Simulation summary

Al at the Σ5 (210)[001] symmetric tilt grain boundary in fcc Cu, substituting on the most open Cu site, one solute atom per 0.86 nm² by r2SCAN (remark: this method missed its lab check) → E_seg vs. substitutional solute in bulk Cu (E_seg < 0: segregation favored) -0.16 eV